Simulation summary

Crystal, Space group, System, Functional, Result
3R-copper indium oxide, -, "Au-on-In substitution (Au(In)), 1 in 7", DFT (r2SCAN), lattice constant a 3.320 Å; lattice constant c 17.37 Å; mean distance from the doped site to its 6 nearest neighbours 2.261 Å; change in volume per atom 0.448 %
VPt4S3Se7, Cm, -, r2SCAN+D3(BJ), density of states within about 0.4 eV of the Fermi level 0.262 states/eV per atom; spin polarisation near the Fermi level 41.26 %; largest spin moment on one atom 1.673 μB